Crystal; Symmetry; Case; Theory; Remark; Result
(11-20) hexagonal SnSiC2 surface; P63mc, No. 186; 8.4 Å film; DFT-PBE; doubtful: the gap is so narrow that the bands may be crossed or inverted; calculated electronic band gap 0.13 eV
rhombohedral NaLiNb2O6 (sodium lithium niobium oxide); R3, No. 146; -; DFT (r2SCAN); doubtful: it includes the strain energy of another functional's geometry; ΔE_mix vs. R3c LiNbO3 and R3c NaNbO3 15.41 meV per atom
CuPt-ordered InGaSb2; R3m; (11-20) surface, 9.1 Å film; WC; -; ionization potential (IP) 4.62 eV
IrCo2Ni; Pmmm; (110) surface, 8.4 Å film; DFT-PBE; not the ground state; magnetization M 1.16 Bohr magnetons per atom